r2SCAN+rVV10 run on TiN(100) (clean surface), H2 adsorbed on a full inhibitor layer of aniline (bound by aniline → C6H6N* + ½ H2; 4.5 per nm²), simulation cell cross-section 1.78 nm² finished: minimum interatomic distance between H of the adsorbed molecule and Ti of the substrate surface = 2.20 Å, net Bader charge on the adsorbed molecule = -0.01 e